{"formula": "rocksalt tin monoselenide", "xc": "DFT (PBEsol)", "remark": "doubtful; without LO-TO splitting", "top zone-centre optical mode [cm^-1]": 38}
{"formula": "In3Al2P4N", "sg": "Imm2", "xc": "PET-OMAD-S (machine-learned potential)", "remark": "without LO-TO splitting", "top zone-centre optical mode [cm^-1]": 469}
{"formula": "cubic Nb3CrC4", "sg": "Pm-3m", "case": "(001) in-plane biaxial strain of -2%", "xc": "AM05", "density of electronic states g(E) within roughly 0.2 eV on either side of the Fermi level [states/eV per atom]": 0.396, "electron spin polarization in an energy window around EF [%]": 10.99, "largest single-site spin moment (m_max) [μ_B]": 1.929, "E_strained − E_unstrained [meV per atom]": 22.09, "half-trace of the in-plane stress tensor (compression negative) [GPa]": -17.11}
{"formula": "Ga7P2As2Sb3", "sg": "R3m", "xc": "DFT (PBEsol)", "atomic volume [A^3/atom]": 24.4}
{"formula": "hexagonal InAg", "sg": "P63/mmc", "xc": "hybrid DFT (HSE06)", "density of electronic states g(E) within roughly 0.2 eV on either side of the Fermi level [states/eV per atom]": 0.402, "avg. Fermi velocity vF [10⁵ m/s]": 11.37}
{"formula": "monoclinic NaGaSe2O8", "sg": "C2/m", "xc": "HSE12s", "elastic-constant Debye temperature TD [K]": 373.2}
{"formula": "orthorhombic Mg3La2Cu", "sg": "Pmm2", "xc": "hybrid DFT (HSE06)", "density of electronic states g(E) within roughly 0.4 eV on either side of the Fermi level [states/eV per atom]": 0.683}
{"formula": "rhombohedral CsYO2", "sg": "R-3m", "xc": "SG4", "directional harmonic mean hole mass ⟨1/mh*⟩⁻¹ [mₑ]": 1.053}
{"formula": "MoSi2-type Ti2Pd", "sg": "I4/mmm", "case": "-2.25% uniaxial strain along [100]", "xc": "hybrid DFT (HSE06)", "density of electronic states g(E) within roughly 0.2 eV on either side of the Fermi level [states/eV per atom]": 0.499, "avg. Fermi velocity vF [10⁵ m/s]": 5.409, "E_strained − E_unstrained [meV per atom]": 4.996, "uniaxial stress σ (positive in tension) [GPa]": -3.731}
{"formula": "Pt2SeS", "sg": "Fmmm", "case": "-0.75% uniaxial strain along [100]", "xc": "DD-r²SCANH", "calculated bandgap [eV]": 1.00}
{"formula": "tetragonal CsAgMgTe2", "sg": "I-4m2", "case": "uniaxially strained by +3% along [100], zero transverse strain", "xc": "PET-OMat-S (machine-learned potential)", "E_strained − E_unstrained [meV per atom]": 4.078, "uniaxial stress σ (positive in tension) [GPa]": 1.232}
{"formula": "monoclinic Cs2SrMg2S4", "sg": "C2/m", "case": "(001) in-plane biaxial strain of -1.6%", "xc": "hybrid DFT (HSE06)", "longest S bond length in the first coordination shell [Å]": 2.500, "(001) out-of-plane strain [%]": 0.861}
{"formula": "MoPt2Au2", "sg": "P-3m1", "case": "-1% uniaxial strain along [1-100]", "xc": "EAM (force field)", "atomic volume [A^3/atom]": 16.0}
{"formula": "trigonal Ta4NbVC3", "sg": "P3m1", "xc": "N12", "remark": "doubtful: the k-mesh, or the interpolation on it, may be too coarse", "density of electronic states g(E) within roughly 0.2 eV on either side of the Fermi level [states/eV per atom]": 0.321}
{"formula": "orthorhombic RbCuO2", "sg": "Cmcm", "xc": "hybrid DFT (HSE06)", "calculated bandgap [eV]": 3.00}
{"formula": "Li2LaRhO4", "sg": "P2/m", "xc": "DFT (r2SCAN)", "directional harmonic mean hole mass ⟨1/mh*⟩⁻¹ [mₑ]": 3.714}